When the rutile modification of TiO2 ((101) film at -2% biaxial strain, space group P21/c) is calculated with r2SCAN+rVV10 (remark: not checked against measurements), the strain energy relative to the stress-free cell is 32.1 meV per formula unit and the mean in-plane stress (positive if tensile) is -8.6 GPa.